First-principles data

1. Sn2Ge3C5Si2 (P1): DFT (PBEsol) (remark: doubtful: the cell and its end members may not have kept one structure) mixing enthalpy with respect to Cm SnGe4Si and Cm SnC4Si 116.8 meV/atom